Formula	Symmetry	Functional	Result
Si2O3I2	C2	r²SCAN+rVV10	ΔEf -2.0 eV per atom
MgAg4Bi2	P-3	r²SCAN+rVV10	cell volume per atom 23 Å3/atom
Li2FeF4	Cmmm	r²SCAN+U	density 2.38 g/cm3; ΔE vs. competing phases 213 meV per atom
Ir2AsO5	Immm	r²SCAN+rVV10	cell volume per atom 11 Å3/atom